DFT results

Formula; System; Method; Remark; Equilibrium defect charge state across the full band gap of Si0.75Ge0.25 [e]
In on Si's site near the interface of SiO2 on Si0.75Ge0.25(001) strained to Si; 3.5 Å from interface 1 on the Si0.75Ge0.25 side; HSE06 hybrid DFT; "one site in one model; shallow levels aren't counted"; -1